DFT results

A Zn atom (neighbours O at 1.92, 2.03 and 2.18 Å; H at 1.67 Å; nearest metal Zn at 3.07 Å; 1.67 Å from the defect) at interstitial H (charge -1; as H on metal; nearest metals Zn at 1.7 Å, Zn at 1.7 Å, In at 2.6 Å, Ga at 3.3 Å and Zn at 3.3 Å) in amorphous InGaZnO4 was studied in LAK on r2SCAN geometries (remark: such values missed their lab check; a learned potential made the glass; usually not the lowest form at this charge; the sign means little, as η is near 1), where its quadrupole coupling C_Q of ⁶⁷Zn equals 16.5 MHz and its field-gradient asymmetry η equals 0.96.